Simulation summary

1. Cs2SeBr6 (Fm-3m), Ca substituting for Cs, 1 in 8: r2SCAN meta-GGA (remark: doubtful) computed widest gap near the Fermi level 1.518 eV
2. Co<sub>3</sub>Ge<sub>2</sub>SiTi<sub>3</sub> (P-6, #174): SCAN density of states within about 0.4 eV of the Fermi level 0.604 states/eV per atom, spin polarisation near the Fermi level 1.57 %, largest spin moment on one atom 0.698 μB
3. NiO (Fm-3m), (001) surface, 4.2 Å film: RPBE (remark: not the ground state; doubtful: it includes the strain energy of another functional's geometry) surface energy 0.47 J/m2
4. MgO (magnesium monoxide), (110)-cut slab, thickness ~10 Å, Ni replacing the outermost Mg atoms: DFT (PBE) magnetic moment 0.29 μB/atom